compound; space group; case; theory; result; measured
Mn2IrCo2PdAl2; P-4m2, no. 115; -; PBEsol; "lattice constant a 4.156 Å; lattice constant c 5.836 Å; density 9.560 g/cm³; mean distance to the nearest neighbour 2.532 Å"; -
intermetallic AuZn5; P21/m, no. 11; -; r2SCAN; "lattice constant a 3.816 Å; lattice constant b 7.991 Å; lattice constant c 5.928 Å; density 9.678 g/cm³; mean distance to the nearest neighbour 2.616 Å; β of the conventional cell 96.11 °"; -
tetragonal rutile VO2; -; ε_[110] = -0.75%, uniaxial; r2SCAN; "lattice constant a 4.523 Å; lattice constant c 2.837 Å; density 4.747 g/cm³; mean distance to the nearest neighbour 1.909 Å; shortest distance from O to its first shell of neighbours 1.906 Å; longest distance from O to its first shell of neighbours 1.927 Å"; "unstrained VO2 (C4 (rutile type), P42/mnm): density = 4.65 g/cm³; unstrained VO2 (VO2 (R), rutile, P42/mnm): a = 4.554, c = 2.85 Å"
In4AlP4Sb; Imm2; +3% biaxial strain in the (001) plane; r2SCAN; "lattice constant a 4.328 Å; lattice constant b 4.329 Å; lattice constant c 28.69 Å; density 4.523 g/cm³; mean distance to the nearest neighbour 2.568 Å; shortest distance from Al to its first shell of neighbours 2.454 Å"; -
intermetallic WCrNi6; Pmm2, no. 25; ε_[010] = -2%, uniaxial; PBEsol; "lattice constant a 4.123 Å; lattice constant b 4.848 Å; lattice constant c 4.377 Å; density 11.16 g/cm³; mean distance to the nearest neighbour 2.400 Å; shortest distance from Cr to its first shell of neighbours 2.425 Å"; -
Ti3HfC4 (titanium hafnium carbide); Cmmm, no. 65; -; r2SCAN; "lattice constant a 6.244 Å; lattice constant b 8.830 Å; lattice constant c 3.128 Å; density 7.129 g/cm³; mean distance to the nearest neighbour 2.190 Å; shortest distance from C to its first shell of neighbours 2.170 Å"; -
ScZrCoSi2 (scandium zirconium cobalt silicide); C2/m, no. 12; -; r2SCAN; "lattice constant a 9.858 Å; lattice constant b 3.901 Å; lattice constant c 9.394 Å; density 5.265 g/cm³; mean distance to the nearest neighbour 2.460 Å; β of the conventional cell 118.7 °"; -
intermetallic TaRh5; Cmmm, no. 65; -; r2SCAN; "lattice constant a 3.849 Å; lattice constant b 11.50 Å; lattice constant c 3.862 Å; density 13.51 g/cm³; mean distance to the nearest neighbour 2.688 Å; shortest distance from Rh to its first shell of neighbours 2.683 Å"; -